AuCuSn2 in No. 156, -2.4% biaxial strain in the (0001) plane by optB88-vdW (remark: doubtful) → strain energy per atom 10.98 meV/atom
SrCaO2 in P-6m2 by DFT-PBEsol → D_calc 4.394 g/cm^3, average nearest-neighbor distance ⟨dNN⟩ 2.454 angstrom, lattice parameter a 3.412 angstrom, unit-cell parameter c 5.984 angstrom, mean bond length between the Sr site and its 6 nearest neighbours 2.515 angstrom
TiO2 in P3221, +2.4% biaxial strain in the (0001) plane by DFT-PBEsol (remark: doubtful) → directionally averaged hole effective mass (harmonic mean) 1.520 m₀ [lab value: unstrained TiO2 (anatase, I41/amd): hole mass 0.8 m_e (298 K)]
NbP in No. 109, +1% biaxial strain in the (100) plane by PET-MAD-S 1.6 (machine-learned potential) → average volume per atom 16.2 Å3/atom